Simulation summary

r2SCAN run on Sr₂Pd(OH)₈ (space group P2₁/c) finished: mh* (∥ a) = 6.0 m_0, hole effective mass along [010] = 25 m_0, hole effective mass mh* normal to the (001) plane = 48 m_0
r2SCAN+rVV10 run on Cs₂NaCaBr₅ (space group Cmc2₁) finished: mh* (∥ a) = 5.2 m_0, hole effective mass along [010] = 23 m_0
r2SCAN run on LaAlWO₆ (space group P312) finished: mh* (ab plane) = 6.8 m_0, effective mass of holes in the c direction = 2.1 m_0
r2SCAN+rVV10 run on BaCuAs (space group P-6m2) finished: mh* (ab plane) = 0.20 m_0, effective mass of holes in the c direction = 1.1 m_0
r2SCAN+rVV10 run on Zn₂GeBr₆ (space group C2/c) finished: hole effective mass at 28° from the normal to the ab plane = 0.77 m_0, effective mass of holes in a direction inclined at 8° to [10−1] = 1.9 m_0, hole effective mass along [010] = 3.1 m_0
r2SCAN+rVV10 run on SrCaZnSbAs (space group Cmc2₁) finished: mh* (∥ a) = 0.18 m_0, hole effective mass along [010] = 1.0 m_0, effective mass of holes in the c direction = 1.2 m_0
r2SCAN run on AuPa(PO4)2 (space group C2/m) finished: hole effective mass along [010] = 11 m_0, effective mass of holes in a direction inclined at 19° to [101] = 50 m_0
r2SCAN run on Sr₃P₃N₇ (space group P2/c) finished: mh at 8° to [001] = 0.97 m_0, hole mass 8° off the bc-plane normal = 1.4 m_0, hole effective mass along [010] = 16 m_0
r2SCAN+U run on AuCrO2 (space group R-3m) finished: mh* (ab plane) = 0.52 m_0, effective mass of holes in the c direction = 4.0 m_0
r2SCAN run on CdBeSe₂ (space group Pna2₁) finished: mh* (∥ a) = 0.58 m_0, hole effective mass along [010] = 0.98 m_0, effective mass of holes in the c direction = 1.5 m_0
r2SCAN run on SrAg₂TiF₈ (space group P2/m) finished: hole effective mass along [010] = 5.2 m_0, hole effective mass at 11° from the normal to the ab plane = 9.2 m_0
r2SCAN run on Dy₃GaS₆ (space group Cmc2₁) finished: mh* (∥ a) = 0.39 m_0, effective mass of holes in the c direction = 0.85 m_0, hole effective mass along [010] = 24 m_0
r2SCAN run on Li₂PuAsN (space group I4/mcm) finished: mh* (ab plane) = 0.49 m_0, effective mass of holes in the c direction = 3.2 m_0
r2SCAN run on K₄Er(P₃O₉)₂Cl·3H₂O (space group P6₃/m) finished: effective mass of holes in the c direction = 1.4 m_0
r2SCAN run on GdSc₃(BO₃)₄ (space group P-1) finished: effective mass of holes in a direction inclined at 12° to [011] = 1.5 m_0, hole mass 12° off the bc-plane normal = 2.2 m_0, effective mass of holes in a direction inclined at 11° to [01−1] = 3.2 m_0
r2SCAN run on Cu₂SnS₂ (space group Pm) finished: hole effective mass along [010] = 0.51 m_0, mh at 3° to [001] = 0.82 m_0, hole mass 3° off the bc-plane normal = 6.2 m_0
r2SCAN+rVV10 run on Sr₂YPaAs₄ (space group P2/m) finished: effective mass of holes in a direction inclined at 10° to [101] = 0.25 m_0, hole effective mass along [010] = 0.56 m_0, effective mass of holes in a direction inclined at 9° to [10−1] = 3.0 m_0
r2SCAN+rVV10 run on CuH₁₀C₁₀P₂O₂I (space group C2) finished: effective mass of holes in the c direction = 0.54 m_0, hole effective mass along [010] = 14 m_0
r2SCAN+U run on CrHfTiO6 (space group P42nm) finished: mh* (ab plane) = 1.7 m_0, effective mass of holes in the c direction = 2.4 m_0
r2SCAN run on Rb₃TaF₇ (space group Cm) finished: mh at 15° to [001] = 22 m_0, hole effective mass along [010] = 36 m_0
r2SCAN+rVV10 run on C14H26MgO20S2 (space group P-1) finished: effective mass of holes at 2° to the b-axis = 2.3 m_0
r2SCAN run on Cu₃GeO₂(PO₄)₂ (space group P2₁/m) finished: mh at 2° to [001] = 6.9 m_0, hole effective mass along [010] = 11 m_0, hole mass 2° off the bc-plane normal = 36 m_0
r2SCAN+rVV10 run on Rb₂MnSiTe₄ (space group I-42m) finished: mh* (ab plane) = 2.3 m_0, effective mass of holes in the c direction = 1.5 m_0
r2SCAN run on PbRuF5 (space group C2/c) finished: effective mass of holes in the c direction = 2.3 m_0, hole effective mass perpendicular to the bc plane = 41 m_0
r2SCAN+rVV10 run on ScGa₂Br₅ (space group C2/c) finished: hole effective mass at 9° from the normal to the ab plane = 0.75 m_0, valence-band hole effective mass at an angle of 9° to a = 5.2 m_0, hole effective mass along [010] = 7.3 m_0
r2SCAN+rVV10 run on K₂Ag₂CaCl₆ (space group C2/m) finished: hole effective mass along [010] = 1.4 m_0, valence-band hole effective mass at an angle of 10° to a = 2.2 m_0, hole effective mass at 10° from the normal to the ab plane = 22 m_0
r2SCAN+rVV10 run on C₁₁H₁₁Br₂N₂Sb (space group P2₁/m) finished: hole effective mass along [010] = 4.3 m_0, valence-band hole effective mass at an angle of 14° to a = 9.9 m_0, hole effective mass at 14° from the normal to the ab plane = 25 m_0
r2SCAN+rVV10 run on LiVCl₂F₄ (space group I4/mmm) finished: mh* (ab plane) = 1.9 m_0, effective mass of holes in the c direction = 1.9 m_0
r2SCAN run on Y₂O₃ (space group Pbca) finished: effective mass of holes in the c direction = 3.2 m_0, mh* (∥ a) = 4.4 m_0, hole effective mass along [010] = 4.7 m_0
r2SCAN run on K3TmSb2O6 (space group P-3m1) finished: mh* (ab plane) = 1.2 m_0, effective mass of holes in the c direction = 1.5 m_0
r2SCAN+U+rVV10 run on Rb₂CoMnBr₆ (space group P-1) finished: effective mass of holes in a direction inclined at 11° to [10−1] = 1.2 m_0, hole mass 19° off the (010) normal = 2.0 m_0, effective mass of holes in a direction inclined at 15° to [1−11] = 2.9 m_0
r2SCAN+rVV10 run on C₁₀H₁₂FNO₃ (space group P2₁) finished: hole effective mass along [010] = 4.0 m_0, mh* (∥ a) = 21 m_0